Simulation summary

gamma-zirconium monohydride was studied in DFT (PBE), where its near-Fermi-level density of states (DOS, window half-width ≈ 0.2 eV) equals 0.544 states/eV per atom and its Fermi-surface average of v_F equals 3.519 10⁵ m/s. AlIn3N4 in P-43m was studied in HSEsol, where its computed min. direct gap equals 1.388 eV.